Simulation summary

[LAK on r²SCAN geometries] low-density a-InGaZnO4 model with ρ = 5.24 g·cm⁻³, In atom (bonded to 6 O; 2.86 Å from the defect) at interstitial H (charge +1; as a hydroxyl; nearest metals Zn at 2.4 Å, In at 2.6 Å, In at 2.9 Å, In at 3.1 Å and Ga at 3.2 Å) (remark: such values missed their lab check, which had only other elements; a learned potential made the glass; the sign means little, as η is near 1): indium-115 quadrupolar coupling C_Q = -259 MHz